Calculated properties

monoclinic HfO2 (space group #14), yttrium dopant on a hafnium site complexed with a lithium interstitial, charge +1, spin 1/2, about C1 symmetry, nucleus: O with 3 Hf at 2.03 to 2.18 Å, 2.75 Å from the atom with the most spin by DD-PBE0 on HSE06 geometries (remark: a lower, rearranged state exists) -> ¹⁷O isotropic hyperfine coupling constant -8.74 MHz, anisotropic part b of the ¹⁷O hyperfine interaction (A∥ = a_iso + 2b) -8.95 MHz, N↑ − N↓ in the atom's Voronoi cell 0.051 electrons
alpha-Al2O3, chlorine dopant on an oxygen site complexed with a hafnium dopant on an aluminum site, charge +1, spin 1/2, about C1 symmetry, nucleus: O with 3 Al at 1.83 to 1.95 Å and 1 Hf at 2.08 Å, 2.08 Å from the atom with the most spin by DD-PBE0 on HSE06 geometries -> ¹⁷O isotropic hyperfine coupling constant -3.62 MHz, anisotropic part b of the ¹⁷O hyperfine interaction (A∥ = a_iso + 2b) -6.02 MHz, nuclear quadrupole coupling constant of ¹⁷O -2.52 MHz, N↑ − N↓ in the atom's Voronoi cell 0.065 electrons
monoclinic ZrO2 (space group P21/c), C on O's site next to Sc on Zr's site, charge 0, spin 1/2, on the O site with 3 Zr at a mean 2.09 Å, about C1 symmetry, nucleus: O with 4 Zr at 2.12 to 2.30 Å, 2.64 Å from the atom with the most spin by PBEsol on HSE06 geometries (remark: this charge is never the stable one) -> ¹⁷O isotropic hyperfine coupling constant -15.9 MHz, anisotropic part b of the ¹⁷O hyperfine interaction (A∥ = a_iso + 2b) -4.96 MHz, nuclear quadrupole coupling constant of ¹⁷O -0.78 MHz, N↑ − N↓ in the atom's Voronoi cell 0.039 electrons